Within PBEsol, the (11-20) surface of Ti2Fe3Sb2 (space group R3m) (4.2 Å film) is found to have a surface energy γ of 1.87 J/m2.
Within optPBE-vdW, a neutral Sn monovacancy in tetragonal SnTi2Zn (space group P4/mmm, no. 123) (32-atom cell, from the pure elements) (remark: doubtful: it includes the strain energy of another functional's geometry) is found to have an E_form of 2.53 eV.
Within HSE06, the tetragonal BiMg8(100) surface (space group I4/mmm, no. 139) (14.6 Å film) (remark: doubtful: it includes the strain energy of another functional's geometry) is found to have a surface energy γ of 0.71 J/m2.
Within r²SCAN, a 2D form of monoclinic Pt2S3Se3Ta (space group Cm, no. 8) (1 layer) (remark: doubtful: it includes the strain energy of another functional's geometry) is found to have a formation enthalpy of -0.58 eV atom⁻¹.
Within EAM (force field), rhombohedral Ag2AuPt (space group R-3m, no. 166) is found to have a bulk modulus of 156 GPa.
Within PBEsol, a substitutional Ir impurity at the Mo site in hexagonal CGa2Mo2 (space group P63/mmc, no. 194) (1 in 16) is found to have a DOS within ~0.4 eV of EF of 0.411 states/eV per atom.
Within MACE-MPA-0 (machine-learned potential), orthorhombic MnNi4Pd4Pt5 (space group Amm2, no. 38) is found to have a Debye temperature derived from elastic moduli of 314.2 K.
the tetragonal CoPt4Zn(110) surface (space group P4/mmm, no. 123) (3.9 Å film) was studied in r²SCAN, where its DOS within ~0.2 eV of EF equals 0.807 states/eV per atom, its spin polarization P close to the Fermi level equals -29.02 % and its highest spin magnetic moment among all atomic sites equals 2.280 Bohr magnetons.
A neutral Co monovacancy in rhombohedral Al4Co2Rh (space group R-3m, no. 166) (28-atom cell) was studied in r²SCAN, where its DOS within ~0.4 eV of EF equals 0.474 states/eV per atom.
Within PBEsol, a film, in (110) orientation, of Au2MnZn (about 9 Å thick) is found to have a DOS within ~0.2 eV of EF of 0.476 states/eV per atom, a spin polarization P close to the Fermi level of -20.95 % and a highest spin magnetic moment among all atomic sites of 4.107 Bohr magnetons.
Within HSE06, the tetragonal Nb9Ta(110) surface (space group P4/mmm, no. 123) (4.6 Å film) is found to have a DOS within ~0.2 eV of EF of 0.841 states/eV per atom.
Within HSE06, the (11-20) surface of Cs4BeP2 (space group R-3m) (6.0 Å film) is found to have a mean distance to the closest neighbouring atom of 2.763 Å, a film thickness t from the outermost nuclear positions of 4.118 Å and a smallest interatomic separation of 1.989 Å.
Within vdW-DF2, a neutral Cu monovacancy in tetragonal Ba2CoCu2O2S2 (space group I4/mmm, no. 139) (36-atom cell, from the pure elements) (remark: doubtful: it includes the strain energy of another functional's geometry) is found to have an E_form of -0.31 eV.
Within PBEsol, the hexagonal HfMoSi(10-10) surface (space group P-62m, no. 189) (18.2 Å film) is found to have a DOS within ~0.2 eV of EF of 0.891 states/eV per atom.
Within PBEsol, a substitutional Hf impurity at the Ti site (site 2 of 3) in tetragonal AlCu2Ti (space group P4mm, no. 99) (1 in 12) is found to have a substitution energy E_sub of 0.11 eV.
Within rMS-RPBEl, orthorhombic Bi3Cs4Tl (space group Pmm2, no. 25) is found to have a DOS within ~0.4 eV of EF of 0.424 states/eV per atom.
Within SOGGA, the tetragonal Pt2Rh5(101) surface (space group I4/mmm, no. 139) (8.0 Å film) is found to have a work function φ of 4.90 eV.
Within HISS+SOC, the (100) surface of BaRhPtIn2 (space group P4/nmm) (7.0 Å film) is found to have a DOS within ~0.2 eV of EF of 0.350 states/eV per atom.
Within HSE06, tetragonal GaHg2NaO4 (space group I-42m, no. 121) is found to have a volume per atom of 15.4 Å³/atom.
Within r²SCAN, a neutral Zn-on-La antisite defect in rhombohedral LaPSZn (space group R-3m, no. 166) (32-atom cell) is found to have a theoretical max. energy gap near EF of 0.594 eV and a theoretical E_LUMO − E_HOMO of 0.000 eV.
Within r²SCAN, a neutral Ti-on-Cu antisite in Ti2CuAl (space group Pmmm) (32-atom cell, from the pure elements) is found to have an E_form of 0.54 eV.
the hexagonal Ag3MgZn3(0001) surface (space group P63/m, no. 176) (9.0 Å film) was studied in r²SCAN, where its surface energy γ equals 0.93 J/m2.
Within r²SCAN, a neutral Pt monovacancy (next to 4 Au and 8 Pt) in orthorhombic AuPt3 (space group Pmmm, no. 47) (32-atom cell, Pt-rich) is found to have an E_form of 0.70 eV.
cubic GeS6SiSr2 (space group Fm-3m, no. 225) was studied in SevenNet-l3i5 (machine-learned potential), where its highest Γ-point phonon frequency of the simulation cell equals 344.7 1/cm.